Sn₅CdO₆ (#99) | LDA | cell volume per atom: 16.6 Å^3/atom
Pb2ZrTiO6 (P4mm), +1.2% biaxial strain in the (110) plane | PBEsol | cell volume per atom: 13.6 Å^3/atom